Computed values

## diffusion of H along the Σ3 (112) symmetric tilt grain boundary with a [1-10] tilt axis in bcc Mo
DFT (PBEsol) results
remark: the same calculation in r2SCAN missed its lab check
energy of the substitutional H above the most stable state of H there: 2.20 eV
energy of the interstitial H above the most stable state of H there: 0.00 eV

## H interface diffusion at the Rh(111) ∥ TaN(0001) CSL interface (WC-type TaN, Ta termination), lattices matched 16:13 by surface cells, in-plane rotation 13.9°, TaN lattice strained to fit by 1.5% and 1.5%
DFT (PBEsol) results
remark: the same calculation in r2SCAN missed its lab check; an idealized interface
energy of the substitutional H above the most stable state of H there: 1.34 eV
energy of the interstitial H above the most stable state of H there: 0.00 eV

## H diffusing along the Ir(111)/TiN(111) CSL interface (Ti termination), lattices matched 16:13 by surface cells, in-plane rotation 13.9°, TiN lattice strained to fit by 0.8% and 0.8%
RPBE results
remark: the same calculation in r2SCAN missed its lab check; an idealized interface
energy of the substitutional H above the most stable state of H there: 0.89 eV
energy of the interstitial H above the most stable state of H there: 0.00 eV